Simulation summary

BiMgZn, neutral Mg_{Bi} in a sheet, 24-atom simulation cell by TASK (remark: doubtful) -> work function 3.6 eV
AgPd8, (100)-oriented slab, around 8 Å thick, {110} surface in the parent cubic setting, substitutional Co on the outermost Pd sites by DFT (r2SCAN) -> work function 4.2 eV
triclinic Ni2SeTe2 (P-1, #2), (001) surface, 9.9 Å thick film by BLYP -> work function 4.4 eV
orthorhombic NbPd4Pt (Cmmm, #65), (100) surface, 7.8 Å thick film by DFT-PBEsol -> work function 4.9 eV
tetragonal AlSiSrZn2 (I4mm, #107), (100) surface, 10.6 Å thick film by hybrid DFT (HSE06) -> work function 3.5 eV
Au2BaMg, (11-20)-oriented slab, ~14 Å thick, indexed on the ordered crystal's axes, outermost Au replaced by Cu by DFT (r2SCAN) -> work function 2.9 eV
monoclinic InMg3Pd (C2/m, #12), (100) surface, 10.2 Å thick film by DFT (LDA) -> work function 3.3 eV
tetragonal B2Mo2V (P4/mbm, #127), (101) surface, 9.6 Å thick film by DFT (LDA) -> work function 4.4 eV
hexagonal PdPt (P-6m2, #187), (11-20) surface, 4.1 Å thick film by HLE17 -> work function 5.5 eV
monoclinic CGe2Mo2Y2 (C2/m, #12), (100) surface, 13.7 Å thick film by hybrid DFT (HSE06) -> work function 3.4 eV
AlNbC2 (R-3m), (11-20) surface, 4.7 Å film by DFT-PBEsol -> work function 4.5 eV
tetragonal AsPU (P4/nmm, #129), (100) surface, 7.6 Å thick film by PBEsol+SOC (remark: doubtful) -> work function 4.2 eV
La3PdGe3 (Imm2), (100) surface, 10.6 Å film by DFT (r2SCAN) -> work function 2.9 eV
tetragonal Hf3Pd2Ti (P4mm, #99), (110) surface, 9.1 Å thick film by DFT-PBEsol -> work function 4.0 eV
BaPPd, (11-20)-oriented slab, ~8 Å thick, indexed on the ordered crystal's axes, outermost Ba replaced by Ca by DFT-PBEsol -> work function 4.0 eV
triclinic Cu13Ni2 (P-1, #2), (100) surface, 8.1 Å thick film by vdW-DF2 -> work function 4.7 eV